Calculated properties

## gas-phase oxidative addition of HI to RuH2(PF3)3 to form RuH3I(PF3)3
ωB97X-D3(BJ) results
remark: a species has a lower, rearranged form
Hirshfeld charge on the Ru in the product: 0.06 e